Computed values

Crystal  Symmetry  System  Theory  Energy relative to the unstrained cell [meV/atom]  Uniaxial stress, positive in tension [GPa]
HfZr2Pd4As4  Pm  +1.5% uniaxial strain along [001]  PET-MAD-S 1.6 (machine-learned potential)  1.789  2.016